First-principles data

## Co2YBGe, slab model of the (100) surface, approximately 7 Å thick, indexed in the ordered unit cell, with Pt on the outermost Co sites
HSE06 results
computed energy band gap: 0.0 eV

## NbMnCd2O6 in C2
MACE-MPA-0 (machine-learned potential) results
remark: not the ground state
compression modulus: 115 GPa

## Dy2O2S in P-3m1
HSE06 results
net magnetic moment μ: 2.0 μ_B/atom

## In7HgP4As4 in P1, far pair
r2SCAN results
a: 8.486 angstrom
b lattice parameter: 8.484 angstrom
unit-cell parameter c: 12.70 angstrom
shortest Hg–Hg distance: 7.175 angstrom

## ordered Ba0.75Sr0.25Po in Pm-3m
r2SCAN results
compression modulus: 28 GPa

## AlGa2InO6 in C2/c
PBEsol results
V/N: 11 Å³ per atom

## Sn3Pt2RhLa3 in P-62m, (10-10) surface plane, 13.1 Å thick layer
r2SCAN+SOC results
DOS near EF (about ±0.2 eV): 0.436 states/eV per atom

## SiO2 in P1, neutral interstitial B, 24-atom supercell
PBEsol+D3(BJ) results
computed max. energy gap near EF: 3.395 eV
computed energy of the lowest unoccupied state relative to the highest occupied state: 1.268 eV
measured: undoped SiO2 (α-quartz, P3121): band gap 8.9 eV

## HgZn2Se2Te in P3m1, (11-20) surface, 4.2 Å film
r2SCAN+rVV10 results
computed Eg^dir: 2.161 eV

## GaZn3Pt4Ca2 in P-4m2, neutral interstitial Ca, pure-element reservoirs, 30-atom supercell
MS0 results
remark: doubtful: it includes the strain energy of another functional's geometry
defect formation enthalpy ΔHf: 2.5 eV

## hexagonal TaSi2, Sb substitutional on Ta, 16.7% Sb-doped
r2SCAN results
a: 4.834 angstrom
unit-cell parameter c: 6.782 angstrom
average distance from the dopant site to its 10 nearest neighbors: 2.842 angstrom
lattice volume change on a per-atom basis: 5.456 %

## La2NiAl4Ge2 in I4/mmm, (100) surface, 4.2 Å film
HISS+SOC results
computed energy band gap: 0.0 eV

## AlGa2Ir3 in P4/mmm
PBEsol results
heat of formation: -0.6 eV/atom

## ZnHg2CdS4 in I-42m, Cl substitutional on S, substitution level 1/16
r2SCAN results
a: 5.822 angstrom
unit-cell parameter c: 11.60 angstrom
average distance from the dopant site to its 4 nearest neighbors: 2.796 angstrom
lattice volume change on a per-atom basis: 2.113 %

## CoZr2Hf in Cmc21
SevenNet-l3i5 (machine-learned potential) results
V/N: 20 Å³ per atom

## AgBaSbSe3 in P21/m, (001) surface plane, 9.0 Å thick layer
HISS+SOC results
computed energy band gap: 2.1 eV

## ordered PbSe0.6Te0.4 in Immm, neutral Pb vacancy (site 3 of 3), 30-atom supercell
PBEsol results
computed max. energy gap near EF: 0.443 eV
computed energy of the lowest unoccupied state relative to the highest occupied state: 0.000 eV

## VTi3O6 in Pm, Hf substitutional on Ti (site 2 of 3), substitution level 1/9
r2SCAN results
remark: doubtful
DOS near EF (about ±0.4 eV): 0.273 states/eV per atom
spin polarization near EF: -33.24 %
net μ_spin per cell: 4.996 μB
maximum site-projected spin moment: 2.071 μB

## BiCaO2Cl in P21/m, (110) surface plane, 10.2 Å thick layer
LAK results
remark: doubtful: it includes the strain energy of another functional's geometry
surface energy: 0.5 J/m^2

## MnB in Cmcm, (100) surface, 8.7 Å film
PBEsol+SOC results
remark: doubtful: it includes the strain energy of another functional's geometry
surface energy: 4.0 J/m^2

## Ni5Cr in P-62m
MEAM (force field) results
V/N: 11 Å³ per atom

## RuB in P-6m2, Li substitutional on Ru, substitution level 1/18
r2SCAN+SOC results
DOS near EF (about ±0.4 eV): 0.301 states/eV per atom

## Sn2PdZr6 in P31m, neutral interstitial Sn, pure-element reservoirs, 27-atom supercell
r2SCAN results
defect formation enthalpy ΔHf: 1.4 eV

## PtLuLiGe in F-43m
r2SCAN results
V/N: 16 Å³ per atom